Within r²SCAN, EuCo9Si2 [I41/amd, No. 141] is found to have a net spin moment of 0.49 μB/atom. Within r²SCAN, HfZrMnCu [F-43m] is found to have a shortest Hf–Cu bond length of 2.77 Å and a shortest Zr–Mn bond length of 2.77 Å. Na2Ru2O7 [C2/m, No. 12] was studied in HSE06, where its calculated smallest direct band-gap energy E_g,dir equals 2.28 eV. Ni4AlAs3 [P-6m2, No. 187] was studied in r²SCAN, where its plasma energy equals 5.38 eV, its rms band velocity at the Fermi level equals 4.94 ×10⁵ m/s, its product of electrical resistivity ρ and carrier mean free path λ equals 9.41 ×10⁻¹⁶ Ω m², its minimum plasma frequency equals 3.66 eV, its largest principal value of ω_p equals 6.06 eV and its ρλ product along the best axis equals 7.40 ×10⁻¹⁶ Ω m². Within r²SCAN, Ti3Ir5 [Cmmm, No. 65] is found to have a calculated band gap of 0.00 eV. Within r²SCAN, CaZn4 [Cmcm, No. 63] is found to have a spectral reflectance R(λ) at 450 nm of 68 %, a spectral reflectance R(λ) at 550 nm of 71 %, a spectral reflectance R(λ) at 633 nm of 76 % and a spectral reflectance R(λ) at 650 nm of 76 %. Within r2SCAN+rVV10, CsRuBr6 [F-43m] is found to have a number of 5p electrons per cesium atom in filled states of 6.0, a centre of gravity of the occupied Cs 5p states with respect to the top of the valence band of -6.64 eV, a number of 4d electrons per ruthenium atom in filled states of 6.3, a centre of gravity of the occupied Ru 4d states with respect to the top of the valence band of -3.80 eV, a number of 4p electrons per bromine atom in filled states of 5.3 and a centre of gravity of the occupied Br 4p states with respect to the top of the valence band of -1.71 eV. ZnWO3F2 [Cmcm, No. 63] was studied in r²SCAN, where its average Bader volume of Zn equals 9.3 Å^3, its average Bader volume of W equals 8.9 Å^3, its average Bader volume of O equals 14.8 Å^3 and its average Bader volume of F equals 12.8 Å^3. Sr2Ni3CuSb4 [P-4m2, No. 115] was studied in r²SCAN, where its B_0 equals 80 GPa. Within r²SCAN, HfNi9Ga2 [P4/mmm, No. 123] is found to have a DOS(E_F) (with SOC) of 0.59 per eV per atom. NbPd6Ag5 [Cmmm, No. 65] was studied in r²SCAN, where its shortest Nb–Pd bond length equals 2.72 Å and its shortest Pd–Ag bond length equals 2.75 Å. Within r²SCAN, Ba2Mg3 [Fdd2, No. 43] is found to have a density of states at the Fermi energy of 0.91 per eV per atom. Within r2SCAN+rVV10, Cs4HBr2Cl [P2/m, No. 10] is found to have an electron effective mass m_n* (density of states) of 1.1 m0, a conduction band effective density of states N_c at 300 K of 2.9e+19 cm⁻³, an E_CB2 − E_CB1 of 0.00 eV, a m_h* of 11 m0, an effective hole mass for density of states calculations of 8.8 m0 and an effective valence band density of states (300 K) of 6.6e+20 cm⁻³. Within r²SCAN, Ba3AuIn3 [C2/m, No. 12] is found to have a plasma energy of 2.43 eV, an rms band velocity at the Fermi level of 3.50 ×10⁵ m/s, a product of electrical resistivity ρ and carrier mean free path λ of 31.6 ×10⁻¹⁶ Ω m², a minimum plasma frequency of 1.23 eV, a largest principal value of ω_p of 3.76 eV and a ρλ product along the best axis of 14.2 ×10⁻¹⁶ Ω m². PtCuAl2 [Fm-3m, No. 225] was studied in r²SCAN, where its B_0 equals 173 GPa. Within r2SCAN+rVV10, RbBiHgTe3 [Cmcm, No. 63] is found to have a calculated band gap of 0.71 eV. CsAgBrF [P63mc, No. 186] was studied in r2SCAN+SOC, where its spin-orbit-induced spin splitting in the valence band equals 0.00 meV, its valence-band linear Rashba/Dresselhaus spin-splitting coefficient equals 0.09 eV Å, its spin splitting of the conduction band equals 0.00 meV and its k-linear conduction-band spin-splitting coefficient equals 0.09 eV Å. Ba6Ca2Ru3TaO18 [P3m1] was studied in r²SCAN, where its Curie–Weiss temperature equals -283 K. Within r²SCAN, Tm2Ni2Al [Immm, No. 71] is found to have a ρλ product along the least favorable axis of 27.3 ×10⁻¹⁶ Ω m². SrBiPuO6 [P-31c, No. 163] was studied in r2SCAN shifted to the HSE06 gap, where its long-wavelength limit of the optical refractive index n_∞ equals 2.27, its clamped-ion dielectric permittivity ε(∞) equals 5.15, its refractive index at 589 nm equals 2.44, its birefringence Δn at long wavelengths equals 0.316, its birefringence at a wavelength of 589 nm equals 0.431 and its reciprocal dispersive power equals 7.0. Rb2UAs2Se6 [C2/m] was studied in r2SCAN+rVV10, where its net spin moment equals 0.00 μB/atom. Ag5Au4Sb [P-1, No. 2] was studied in r²SCAN, where its DOS(E_F) (with SOC) equals 0.25 per eV per atom. Within r²SCAN, Ag2PO4 [P21/m] is found to have an average QTAIM charge of Ag of 0.89 e, an average QTAIM charge of P of 3.84 e and an average QTAIM charge of O of -1.40 e. C12H16Br2N2Na2O7S2 [C2, No. 5] was studied in r2SCAN+rVV10, where its number of 2p electrons per carbon atom in filled states equals 2.9, its centre of gravity of the occupied C 2p states with respect to the top of the valence band equals -4.73 eV, its number of 2p electrons per oxygen atom in filled states equals 4.9, its centre of gravity of the occupied O 2p states with respect to the top of the valence band equals -3.66 eV, its number of 2p electrons per nitrogen atom in filled states equals 3.8 and its centre of gravity of the occupied N 2p states with respect to the top of the valence band equals -2.75 eV.